Q: What does DFT (r2SCAN) give for Sr3SCl4 (space group P3m1)?
A: The magnetic moment is 0.00 μB per atom.